Simulation summary

| compound | system | method | remark | initial-state Mg 2p binding-energy shift from the perfect crystal (mean over 3 atoms 3.9 Å from the defect's centre) [eV] | initial-state Mg 2p binding-energy shift from the perfect crystal (one atom 4.4 Å from the defect's centre) [eV] |
|---|---|---|---|---|---|
| rock-salt magnesium oxide | complex of Li at the Mg position and Al at the Mg position (Li_Mg–Al_Mg), in the q = 0 charge state | r²SCAN | such values missed their lab check, which had only other elements | -0.15 | -0.13 |